| crystal | space group | system | method | remark | result | expt. |
|---|---|---|---|---|---|---|
| B1 sodium fluoride(001) | - | 11.7 Å thin film | DFT-PBE | - | E_surf 0.26 J/m^2 | - |
| gold (Au) | - | (111) face, 18.8 Å thin film | DFT-PBE | - | work function Φ 5.07 eV | work function = 5.31 eV (fcc, (111) face) |
| Si2Ge2H | - | sheet, with F for the outermost H | DFT (LDA) | - | conduction band minimum below the vacuum level 7.04 eV | - |
| 2H-tin disulfide | - | 2D form, 2L | HSE06@PBE | - | computed minimum vertical band gap 2.549 eV | bulk SnS2 (CdI2 type, P-3m1): smallest direct gap = 2.88 eV (single crystal, forbidden direct transitions, optical absorption) |
| sodium antimonite (NaSbO₂) | C2/c | - | MACE-MPA-0 (machine-learned potential) | - | B_0 37 GPa | - |
| Al6C3N2 | R-3m | O substituting for C (4-fold site), 16.7% O | DFT-PBE | - | lattice parameter along the a axis 3.254 Å; lattice parameter c 41.81 Å; average bond length at the dopant site (4 nearest neighbors) 2.167 Å; change in average atomic volume 0.860 % | - |
| SnGeSe₂ | Pmc2₁ | 2D form, 3L | rev-vdW-DF2 | - | mean nearest-neighbour distance 2.640 Å; separation of the outermost nuclei along the surface normal 14.10 Å; mean interlayer distance 5.626 Å | - |
| magnesium phosphide (Mg₃P₂) | P-3m1 | neutral missing magnesium atom (4-fold site), supercell of 30 atoms, under magnesium-rich conditions | DFT-r2SCAN | - | defect formation enthalpy ΔH_f 3.47 eV | - |
| BiAu₂Ag₂K₈Sb₃ | Cm | - | DFT-r2SCAN | - | hole eff. mass (directional harmonic avg.) 1.279 m₀ | - |
| Ge₂AsP | - | 2D form | HSE03 | - | ionisation energy 5.77 eV | - |
| beta-tin Si | I41/amd | neutral Si interstitial, 32-atom cell | SCC-DFTB (tight binding) | - | average DOS within approximately ±0.4 eV of the Fermi level 0.372 states/eV per atom | - |
| NbTaLi₂O₆ | R3 | lead atom occupying a lithium lattice site (site 1 of 2), on 1 of 8 sublattice sites | DFT-PBEsol | doubtful | net spin magnetic moment per cell 0.048 μB; largest local spin magnetic moment μ_spin 0.005 μB | - |
| PdNiK₄As₄ | C2/m | - | DFT-PBE | doubtful: the gap is so narrow that the bands may be inverted | hole eff. mass (directional harmonic avg.) 1.237 m₀ | - |
| Janus PtSSe | P3m1 | - | DFT-PBE | doubtful | average DOS within approximately ±0.4 eV of the Fermi level 0.193 states/eV per atom | - |
| Y₂PCl₃ | P4/mmm | - | DFT-PBE | doubtful: it includes the strain energy of another functional's geometry | ΔH_f -1.78 eV per atom | - |
| SnGe | P6₃mc | antimony atom occupying a germanium lattice site, on 1 of 18 sublattice sites | DFT-PBEsol | doubtful | average DOS within approximately ±0.4 eV of the Fermi level 0.150 states/eV per atom | - |